Simulation summary

r²SCAN+rVV10 gives RuOCl2·2H2O (space group C2/m) an E_compound − E_competing phases of 2 meV atom⁻¹.
r²SCAN+rVV10 predicts that Sr2Cu3O5 (space group Cmmm) has an E_form of -1.72 eV atom⁻¹.
r2SCAN predicts that Gd2Si2B (space group No. 63) has an E_form of -0.26 eV atom⁻¹.
r²SCAN+rVV10 predicts that Na3LaSb2 (space group No. 31) has a density of 4.21 g/cc, an E_compound − E_competing phases of 52 meV atom⁻¹ and an energy of cohesion of 3.03 eV atom⁻¹.
r²SCAN+rVV10 gives rhombohedral BiFeO3 (space group R3c) a density of 8.48 g/cc, an E_compound − E_competing phases of -2 meV atom⁻¹ and an energy of cohesion of 4.75 eV atom⁻¹. Measurements on it find a density of 8.33 g/cm³ (rhombohedral R3c, powder, X-ray density, XRD Rietveld).
PBE gives La5As2Te (space group I4/mcm) a computed energy band gap of 0.00 eV.
r²SCAN+rVV10 gives K4PdSe4S (space group No. 25) a V/N of 27.1 Å^3/atom.
HSE06+D3 gives Hg5S3 (space group No. 5) a magnetization M of 0.00 Bohr magnetons per atom.
PBE gives Ca8Ni (space group No. 225) a V/N of 38.2 Å^3/atom.
r2SCAN predicts that Na3Nb3O6(BO3)2 (space group No. 157) has an E_form of -2.66 eV atom⁻¹.
r2SCAN predicts that NiAs-type PtSb has a magnetization M of 0.00 Bohr magnetons per atom.
r2SCAN predicts that ordered Rb0.6K1.4S (space group No. 5) has a computed energy band gap of 2.57 eV.